Formula; Space group; Functional; G [GPa]; Elastic modulus (E) [GPa]
Be2GaVO6; P-1; r2SCAN meta-GGA; 101; 255
Rh3Zn2Al; P4/mmm, tetragonal; r2SCAN meta-GGA; 99; 256
LiHoMgWN4; Pna21, orthorhombic; r2SCAN meta-GGA; 33; 88
BaIr2P2; I4/mmm; r2SCAN meta-GGA; 56; 145
RbKPdP2; Cmc21, orthorhombic; r2SCAN+rVV10; 26; 66
Hf2IrCuSn2; P-4m2; r2SCAN meta-GGA; 74; 187
KSr2Ca2Pt4Zn2P6; P-3m1, trigonal; r2SCAN meta-GGA; 37; 96
Ta4Be2C5; P-3m1, trigonal; r2SCAN meta-GGA; 232; 556
LuSc2Se6; P-3m1, trigonal; r2SCAN+rVV10; 7; 20
Zn2W3O8; P63mc, hexagonal; r2SCAN+U; 76; 203
La2S3; Pnma, orthorhombic; r2SCAN+rVV10; 37; 95
Y5Ir2Bi; I4/mcm, tetragonal; r2SCAN meta-GGA; 22; 58
Y5Zr6NbN12; P4/mmm, tetragonal; DFT (PBEsol); 145; 356
ZnB2Se4; I-42m, tetragonal; r2SCAN+rVV10; 40; 101
KAlSb4; Pnma, orthorhombic; r2SCAN+rVV10; 18; 44
ScCuZnAsP; P3m1; r2SCAN meta-GGA; 53; 134